ZnTlKCl6 (P312, trigonal) / r2SCAN+rVV10 / zinc electric field gradient (Vzz) -0.196 ×10²¹ V/m² / electric field gradient asymmetry η at the zinc nucleus 0.00 / magnitude of CQ(Zn) 0.578 MHz / position of the highest-frequency peak in the zinc NQR spectrum 0.173 MHz / chlorine electric field gradient (Vzz) -11.2 ×10²¹ V/m² / electric field gradient asymmetry η at the chlorine nucleus 0.89
Ca2In17 (R-3m) / r2SCAN meta-GGA / average volume per atom 27 Å³/atom
Re2Zr (P63/mmc, hexagonal) / r2SCAN meta-GGA / Fermi-level DOS projected onto Zr 4d orbitals (per eV per Zr atom) 0.62 / Fermi-level DOS projected onto Re 5d orbitals (per eV per Re atom) 0.73
TiRb2Si3O9 (P63/m, hexagonal) / r2SCAN meta-GGA / rubidium electric field gradient (Vzz) 6.55 ×10²¹ V/m² / electric field gradient asymmetry η at the rubidium nucleus 0.00 / magnitude of CQ(Rb) 21.2 MHz / position of the highest-frequency peak in the rubidium NQR spectrum 10.6 MHz / titanium electric field gradient (Vzz) -1.16 ×10²¹ V/m² / electric field gradient asymmetry η at the titanium nucleus 0.00
Sb3SCl7 (Cm) / r2SCAN+rVV10 / calculated smallest direct band-gap energy Eg,dir 2.90 eV / bandgap calculated with spin–orbit coupling (SOC) 2.63 eV
Al5Ag12Ca2 (R-3m, rhombohedral) / r2SCAN meta-GGA / mean Bader charge on calcium atoms 1.46 e / mean Bader charge on silver atoms -0.59 e / mean Bader charge on aluminum atoms 0.83 e
NpCm2O6 (P-3m1, trigonal) / r2SCAN meta-GGA / energy above the convex hull 0.0 meV per atom / E_coh 6.60 eV per atom / ρ 11.24 g/cm³ / M_tot 0.00 μB per formula unit / ΔEf with SOC -3.390 eV per atom
C9H13FN6O3 (P-1, triclinic) / r2SCAN+rVV10 / bandgap pressure coefficient αP -20.5 meV/GPa / calculated ∂Eg/∂(ln V) 0.31 eV / calculated volume deformation potential of the minimum direct band gap 0.48 eV / bulk modulus of elasticity 15.3 GPa
AlNi4Mn3 (I4/mmm, tetragonal) / r2SCAN meta-GGA / resistivity × MFP, worst axis 13.1 ×10⁻¹⁶ Ω m² / spin polarization of the current 68 %
In2ZnPt3Zr3 (Amm2, orthorhombic) / r2SCAN meta-GGA / nearest-neighbour Pt–Zn distance 2.59 Å / nearest-neighbour Pt–In distance 2.72 Å / nearest-neighbour Zr–Pt distance 2.78 Å
TiCrCuS4 (P2, monoclinic) / r2SCAN meta-GGA / average volume per atom 17 Å³/atom
CdAg3Na2 (R-3m, rhombohedral) / r2SCAN meta-GGA / real part of the dielectric function at 633 nm -18 / absorptive part ε2 of the complex permittivity for 633 nm light 6.8
Ni5Pt7 (C2/m) / r2SCAN meta-GGA / average volume per atom 14 Å³/atom
Cu2PS4 (I-42m, tetragonal) / HSE06 hybrid DFT / calculated band gap Eg 0.0 eV
Zr4YLa3O14 (R-3m, rhombohedral) / HSE06 hybrid DFT / calculated band gap Eg 5.3 eV
CaIrAl4 (Pmma) / r2SCAN meta-GGA / imaginary dielectric function ε2 (interband only) at 0.5 eV 25 / imaginary dielectric function ε2 (interband only) at 0.75 eV 14 / imaginary dielectric function ε2 (interband only) at 1 eV 11 / imaginary dielectric function ε2 (interband only) at 1.25 eV 9.4 / imaginary dielectric function ε2 (interband only) at 1.5 eV 12 / imaginary dielectric function ε2 (interband only) at 2 eV 28
SrCa3N2I2 (P3m1) / r2SCAN meta-GGA / formation energy -1.4 eV per atom
Ru4PdGa5 (P4/mmm) / r2SCAN meta-GGA / total magnetic moment per atom 0.0 μB per atom
AlIrCoV (F-43m, cubic) / r2SCAN meta-GGA / Al 3p orbital occupancy per atom 2.6 / centre of gravity of the occupied Al 3p states with respect to the Fermi energy -4.02 eV
ThSrK2Te4 (P2/m, monoclinic) / r2SCAN+rVV10 shifted to the HSE06 gap / calculated onset energy in excess of the band gap Eg 0.75 eV / photon energy hν at the 10 per micron onset of direct absorption 2.92 eV / coefficient of direct absorption for 589 nm light 0.016 per μm / ideal solar cell efficiency for a 0.5 μm thick absorber with direct absorption only 8.3 %
Cr3Sr5F19 (P1, triclinic) / r2SCAN+U / DOS effective mass md* of the conduction band 4.2 m₀ / conduction band effective density of states Nc at room temperature 2.1e+20 cm⁻³ / energy separation to the next conduction band of the same spin 1.01 eV / energy offset to the CBM of the other spin channel 1.26 eV / hole DOS mass mdh 23 m₀ / valence-band effective DOS at room temperature 2.7e+21 cm⁻³
C12H11FO4S (P-1, triclinic) / r2SCAN+rVV10 shifted to the HSE06 gap / photon energy hν at the 1 per micron onset of direct absorption 4.57 eV / calculated onset energy in excess of the band gap Eg 0.07 eV / photon energy hν at the 10 per micron onset of direct absorption 4.65 eV / coefficient of direct absorption for 589 nm light 0.00 per μm / ideal solar cell efficiency for a 0.5 μm thick absorber with direct absorption only 0.0 %
Ga3Ir4NbY2 (P-4m2, tetragonal) / r2SCAN meta-GGA / Ga 4s orbital occupancy per atom 1.1 / centre of gravity of the occupied Ga 4s states with respect to the Fermi energy -7.36 eV / Ga 4p orbital occupancy per atom 2.3 / centre of gravity of the occupied Ga 4p states with respect to the Fermi energy -3.39 eV
AlNi3Sc2 (P63/mmc, hexagonal) / r2SCAN meta-GGA / Fermi-level DOS projected onto Sc 3d orbitals (per eV per Sc atom) 0.66 / Fermi-level DOS projected onto Ni 3d orbitals (per eV per Ni atom) 0.45 / Fermi-level DOS projected onto Al 3p orbitals (per eV per Al atom) 0.66